Computed values

Calculations on an O atom (bonded to 3 Ga at 1.84 to 1.94 Å) (the 3rd highest in coupling of 3 such) in Ga-Zn-O in the amorphous phase (Ga:Zn at. ratio 5:1) (defect-free quenched configuration #1) with HSE06 on r²SCAN geometries (remark: such values missed their lab check; a learned potential made the glass) yield a ¹⁷O quadrupolar coupling constant C_Q of 5.98 MHz.
With r²SCAN+rVV10, we obtain for a free-standing (110) slab of polar orthorhombic (Pca21) HfO2 with 8 cation layers (polar axis along c, 1 HCl adsorbed on each surface per 36 Å² cell) (remark: not checked against measurements) a cation interlayer distance d_1,2, counted from the surface and averaged over the two sides of the slab of 1.445 Å, a cation interlayer distance d_2,3, counted from the surface and averaged over the two sides of the slab of 2.117 Å, a cation interlayer distance d_3,4, counted from the surface and averaged over the two sides of the slab of 1.539 Å and a cation interlayer distance d_4,5, counted from the surface and averaged over the two sides of the slab of 2.071 Å.
With r²SCAN, we obtain for Cl_O in amorphous In-Zn oxide (In:Zn = 1:5) (n-type limit (E_F at the CBM), ½Cl2 and ½O2 reservoirs, O site with pre-defect bonds to Zn of 1.94, 1.94, 2.03 and 2.14 Å) (remark: a learned potential made the glass; not checked against measurements; one site in one model) a formation energy of the defect in the +1 charge state of 0.52 eV.
Calculations on wurtzite-structure GaN containing 8.33 at.% lithium and 8.33 at.% niobium relative to total cations (0 GPa, Ga40Li4Nb4N48 quasirandom supercell, single configuration) with HSE (remark: not checked against measurements) yield an a lattice parameter of 3.225 Å and a lattice constant c of 5.175 Å.
With r²SCAN, we obtain for an In atom (bonded to 5 O at 2.06 to 2.40 Å) in amorphous InGaZnO4 of low density (4.75 g/cm³) (defect-free, quenched sample 5) (remark: such values missed their lab check, which had only other elements; a learned potential made the glass) a nuclear quadrupole interaction constant C_Q(¹¹⁵In) of 162 MHz and a η_Q of 0.26.
Calculations on an isolated pair of neutral Ne and Lu atoms (lowest electronic state found, relative to the separate atoms) with scalar-relativistic ωB97M-V (remark: not checked against measurements) yield an interaction energy at a separation of 0.6 Å of 564.6 eV, an interaction energy at a separation of 0.7 Å of 318.8 eV, an interaction energy at a separation of 0.8 Å of 188.5 eV, an interaction energy at a separation of 0.9 Å of 117.3 eV, an interaction energy at a separation of 1 Å of 75.59 eV and an interaction energy at a separation of 1.1 Å of 49.68 eV.
With LAK on r²SCAN geometries, we obtain for a Ga atom (bonded to 5 O; 2.45 Å from the defect) at interstitial H (charge -1; as a hydroxyl; nearest metals Zn at 2.3 Å, Ga at 2.4 Å, Zn at 2.9 Å, In at 2.9 Å and Ga at 3.0 Å) in amorphous InGaZnO_x (In/Ga/Zn molar ratio 1/2/1) (remark: such values missed their lab check; a learned potential made the glass; metals trap two of the electrons, and in HSE06 such forms are almost never as stable as charge +1; includes a lasting rearrangement of the glass) a C_Q (e²qQ/h) of ⁷¹Ga of -13.3 MHz.
Calculations on the gas-phase dissociative ionization e⁻ + MeC≡CMe → CH3CC + CH3⁺ + 2 e⁻ (parent molecule: 2-butyne) with PBE0-D3(BJ)//ωB97X-D3(BJ) yield a 0 K thermochemical threshold energy of 15.43 eV.